Calculated properties

compound; space group; case; functional; remark; result
charge-compensated Ba-doped tetragonal HfO₂ (P42/nmc) with Ba on 9.38% of cation sites and vacancies on 4.69% of O sites; -; stress-free, one quasi-random Hf29Ba3O61 cell; r²SCAN+rVV10; "not checked against measurements; the tetragonal cell is distorted, and is tetragonal only on average"; "Hill bulk modulus 175 GPa; Hill shear modulus 60 GPa"
elementary step CCHCHCHC(C)CHC* + O* → CCHC(C)CHCHCC* + OH* on Ru(0001); -; -; rev-vdW-DF2; this method missed its lab check; activation barrier from the separately adsorbed reactants 1.98 eV
α-Al2O3; R-3c; Fe on Al's site, net spin 4 μB at charge -1 and 3 μB at charge -2; HSE06 + one-dimensional multiphonon theory; "other routes probably dominate; depends on where the coupling is taken; such values missed their lab check badly, and real capture can be far faster"; "direct multiphonon capture cross-section at 300 K (electron capture at charge -1) 3.9e-20 cm²; direct multiphonon capture cross-section at 150 K (electron capture at charge -1) 8.8e-21 cm²; direct multiphonon capture cross-section at 450 K (electron capture at charge -1) 8.6e-20 cm²; direct multiphonon capture coefficient at 300 K (electron capture at charge -1) 7.4e-13 cm³/s; activation energy of the capture cross-section near 300 K (electron capture at charge -1) 0.05 eV"
fluorinated m-HfO₂(1̄11) with 18.3 F/nm²; -; reaction Hf* + 4 F* + Hdmae(g) → Hf vacancy + HfF3(dmae)(g) + HF(g) (dmae = 2-dimethylaminoethoxide) at a top Hf atom (originally bonded to already come out onto the surface, 6.3 Å from its site, and has 6 F), in a rebuilt form of the surface, 1.31 nm² cell; ωB97M-V//r²SCAN+rVV10; "r2SCAN+rVV10 missed its lab check on which materials etch; the surface has many rebuilt forms, and lower ones may exist; the surface is metastable, as it has a lower form"; overall reaction energy per atom removed 2.56 eV